crystal; case; method; remark; shortest bond from adsorbate In to surface Cu [Å]; shortest bond from adsorbate O to surface Cu [Å]; largest change in In-O bond length on adsorption [Å]; largest change in In-C bond length on adsorption [Å]; largest change in C-O bond length on adsorption [Å]
InMe2(OiPr) adsorbed on bare Cu(111); coverage 0.67 per nm², intact; r2SCAN+rVV10; at best metastable, as a reacted form is lower in r2SCAN+rVV10; 2.66; 2.05; 0.334; 0.036; 0.030